Computed values

DD-r2SCAN gives interstitial C next to interstitial N in diamond cubic Si [Fd-3m] (net spin 1 μB at charge 0 and 0 μB at charge -1) (remark: such values missed their lab check) a vertical photoluminescence energy for electron capture at charge 0 of 0.21 eV, a vertical optical ionization energy, electron to the conduction band, initial charge state -1 of 0.39 eV, a vertical emission energy for radiative capture of a hole by the defect in charge state -1 of 0.76 eV and a vertical optical transition energy for hole ionization at q = 0 of 0.94 eV. DD-r2SCAN gives a Si–H defect pair (Si_N–Hᵢ) in beta-silicon nitride [P6₃/m, hexagonal] (at the N site with 3 Si neighbors (average distance 1.74 Å), spin moment 1 μB in the -1 charge state and 0 μB in the -2 charge state, with the -1 charge state in a metastable structure) (remark: one charge is never the lowest (negative U); the pair isn't bound at some charges; such values missed their lab check) a vertical photoluminescence energy for electron capture at charge -1 of 1.42 eV, a vertical optical ionization energy, electron to the conduction band, initial charge state -2 of 4.01 eV, a vertical emission energy for radiative capture of a hole by the defect in charge state -2 of 2.94 eV and a vertical optical transition energy for hole ionization at q = -1 of 5.53 eV. DFT-HSE06 predicts that a Ca–vacancy defect pair (Ca_Hf–V_O) in monoclinic hafnia [P2₁/c, monoclinic] (3-fold Hf-coordinated O site, mean distance 2.08 Å, total magnetic moment 1 μB for q = +1 and 0 μB for q = 0) (remark: one charge is never the lowest (negative U); such energies were too low in their lab check) has a vertical photoluminescence energy for electron capture at charge +1 of 3.76 eV. HISS predicts that C on Si's site next to a vacancy of Si in 4H-SiC [P63mc] (on the hexagonal site of Si and the hexagonal site of Si, net spin 1 μB at charge +1 and 0 μB at charge 0) (remark: the same atoms are lower as another defect; may be a broken-symmetry spin state; the spin is unsure; such values missed their lab check) has a vertical photoluminescence energy for electron capture at charge +1 of 1.75 eV and a vertical optical transition energy for hole ionization at q = +1 of 1.93 eV.